Computed values

With PET-MAD-S 1.6 (machine-learned potential), we obtain for Ag2HgSiS2Se2 in C2 a lowest ω_opt(Γ) (< 0 if imaginary) of 21.86 cm⁻¹.
Calculations on C4H6Cl10Si4 in P-1 (under an applied pressure of 4 GPa) with r2SCAN+D3(BJ) yield a lowest ω_opt(Γ) (< 0 if imaginary) of 70.89 cm⁻¹.
With PBEsol, we obtain for In2GaAlSb4 in Amm2 (-0.5% biaxial strain in the (001) plane) a lowest ω_opt(Γ) (< 0 if imaginary) of 31.24 cm⁻¹.
Calculations on C20F18 in C2 with r2SCAN+D4 yield a lowest ω_opt(Γ) (< 0 if imaginary) of 30.18 cm⁻¹, an average ε∞ of 2.532 and an isotropically averaged refractive index n(λ → ∞) of 1.591.
Calculations on Al7P2As2Sb3 in R3m with MACE-MPA-0 (machine-learned potential) yield a lowest ω_opt(Γ) (< 0 if imaginary) of 33.28 cm⁻¹.
With PBEsol, we obtain for Fe7Ni2 in P-3m1 a lowest ω_opt(Γ) (< 0 if imaginary) of 130.5 cm⁻¹.
Calculations on hafnium oxysulfide in P213 (+3% uniaxial deformation along [001]) with PBEsol yield a lowest ω_opt(Γ) (< 0 if imaginary) of 99.55 cm⁻¹, an average ε∞ of 7.327 and an isotropically averaged refractive index n(λ → ∞) of 2.707.
Experimentally, Cs2UO2Cl4 (C2/m) has a refractive index of 1.695 (at 589 nm, greatest principal value). Calculations on Cs2UO2Cl4 in C2/m with PBEsol yield a lowest ω_opt(Γ) (< 0 if imaginary) of 31.70 cm⁻¹, an average ε∞ of 2.990 and an isotropically averaged refractive index n(λ → ∞) of 1.729.
Calculations on SrAgO2 in P4/mmm with SevenNet-l3i5 (machine-learned potential) yield a lowest ω_opt(Γ) (< 0 if imaginary) of 85.65 cm⁻¹.
Calculations on MnCoIn in I4mm with PBEsol yield a lowest ω_opt(Γ) (< 0 if imaginary) of 151.9 cm⁻¹.
Calculations on a 2D sheet of americium oxychloride with PBEsol yield a lowest ω_opt(Γ) (< 0 if imaginary) of 70.90 cm⁻¹.
With PET-OMat-S (machine-learned potential), we obtain for Pd2Ni2In2BiSb in Pm a lowest ω_opt(Γ) (< 0 if imaginary) of 42.80 cm⁻¹.
Calculations on PbGe4 in R-3m with PET-OMAD-S (machine-learned potential) yield a lowest ω_opt(Γ) (< 0 if imaginary) of 12.43 cm⁻¹.
Calculations on ScBiSe3 in P21/m with HSE06 yield a lowest ω_opt(Γ) (< 0 if imaginary) of 37.15 cm⁻¹.
Calculations on Au2ZnGeS2Se2 in Fmm2 with SevenNet-l3i5 (machine-learned potential) yield a lowest ω_opt(Γ) (< 0 if imaginary) of -40.84 cm⁻¹.
With PET-OMat-S (machine-learned potential), we obtain for Fe4CoCu3B4 in Amm2 a lowest ω_opt(Γ) (< 0 if imaginary) of 112.1 cm⁻¹.